DFT results

At the B2GP-PLYP-D3(BJ)//ωB97X-D3(BJ) level, the gas-phase dissociative electron attachment e⁻ + EtPO3H2 → PO(OH)2 + C2H5⁻ (parent molecule: ethylphosphonic acid) (remark: not checked against measurements) shows a thermochemical threshold E$_{th}$(0 K) of 4.13 eV.
At the ωB97M-V//ωB97X-D3(BJ) level, the gas-phase ion-pair formation e⁻ + SeH(NHMe) → Se(NHMe)⁺ + H⁻ + e⁻ (remark: not checked against measurements) shows a thermochemical threshold E$_{th}$(0 K) of 10.07 eV.
According to B2GP-PLYP-D3(BJ)//ωB97X-D3(BJ), the F-loss channel forming AlBr$_2$⁻ in DEA to gaseous AlFBr$_2$ (remark: not checked against measurements) has a thermochemical threshold E$_{th}$(0 K) of 4.07 eV.
At the r2SCAN-D4//ωB97X-D3(BJ) level, the gas-phase dissociative electron attachment e⁻ + Ti(OtBu) → Ti + OtBu⁻ (remark: not checked against measurements; a ground state's spin is unsure) shows a thermochemical threshold E$_{th}$(0 K) of 2.68 eV.
According to r2SCAN-D4//ωB97X-D3(BJ), the gas-phase dissociative electron attachment e⁻ + ZrCpCl2 → ZrCpCl + Cl⁻ (remark: not checked against measurements) has a thermochemical threshold E$_{th}$(0 K) of 1.54 eV.
According to r2SCAN-D4//ωB97X-D3(BJ), the gas-phase dissociative electron attachment e⁻ + Si(OMe)3(OPh) → Si(OMe)3 + OPh⁻ (remark: not checked against measurements) has a thermochemical threshold E$_{th}$(0 K) of 2.10 eV.
At the B2GP-PLYP-D3(BJ)//ωB97X-D3(BJ) level, the gas-phase dissociative electron attachment e⁻ + MoCp(OMe) → MoCp⁻ + OCH3 (remark: not checked against measurements) shows a thermochemical threshold E$_{th}$(0 K) of 4.18 eV.
At the r2SCAN-D4//ωB97X-D3(BJ) level, the gas-phase dissociative electron attachment e⁻ + BMe2(OCH2CF3) → BMe2⁻ + OCH2CF3 (remark: not checked against measurements) shows a thermochemical threshold E$_{th}$(0 K) of 5.70 eV.
According to PBE0-D3(BJ)//ωB97X-D3(BJ), the gas-phase ion-pair formation e⁻ + AlMe(SiMe3) → AlMe⁺ + SiMe3⁻ + e⁻ (remark: not checked against measurements) has a thermochemical threshold E$_{th}$(0 K) of 8.46 eV.
At the ωB97M-V//ωB97X-D3(BJ) level, the BH(PH$_3$) + H⁺ + 2e⁻ channel in the electron ionization of gas-phase BH$_2$(PH$_3$) (remark: not checked against measurements) shows a thermochemical threshold E$_{th}$(0 K) of 17.68 eV.
According to PBE0-D3(BJ)//ωB97X-D3(BJ), the loss of Cl⁻ from TaFCl$_3$ on gas-phase electron attachment to leave neutral TaFCl$_2$ (remark: not checked against measurements; a ground state's spin is unsure) has a thermochemical threshold E$_{th}$(0 K) of 0.81 eV.
According to ωB97M-V//ωB97X-D3(BJ), Ni⁻ production from gas-phase NiI by electron attachment with I atom loss (remark: not checked against measurements; includes a large, rough spin-orbit shift) has a thermochemical threshold E$_{th}$(0 K) of 1.89 eV.